r²SCAN+rVV10, harmonic gives HgSn3SbAs (space group P21/m) a lowest cell-doubling phonon frequency (r2SCAN, negative if imaginary) of 19 1/cm, a r2SCAN wavenumber of the highest optical mode at Γ excluding the non-analytical term of 144 1/cm, a r2SCAN wavenumber of the lowest Γ-point optical phonon (negative when imaginary) of 22 1/cm, an avg. phonon freq. (DFT, r2SCAN) of 86 1/cm, a zero-point energy (ZPE) calculated with r2SCAN of 16.0 meV per atom and a ratio of the frequencies just above and just below the lowest phonon gap in r2SCAN (1 for a gapless spectrum) of 1.
r²SCAN+rVV10, harmonic gives sulvanite Cu3NbTe4 (space group P-43m) a lowest cell-doubling phonon frequency (r2SCAN, negative if imaginary) of 38 1/cm, a r2SCAN wavenumber of the highest optical mode at Γ excluding the non-analytical term of 264 1/cm, a r2SCAN wavenumber of the lowest Γ-point optical phonon (negative when imaginary) of 65 1/cm, an avg. phonon freq. (DFT, r2SCAN) of 139 1/cm, a zero-point energy (ZPE) calculated with r2SCAN of 25.8 meV per atom and a ratio of the frequencies just above and just below the lowest phonon gap in r2SCAN (1 for a gapless spectrum) of 1.06.